Simulation summary

Na2LiFeH6 (space group P-3m1, trigonal), ↑↑↓ spin order by HSE06 hybrid DFT → magnetic moment per atom 0.03 μB/atom
fcc Co by DFT (PBEsol) → magnetic moment per atom 1.61 μB/atom; vs expt.: saturation moment per atom 1.7 μB (fcc, approximate value)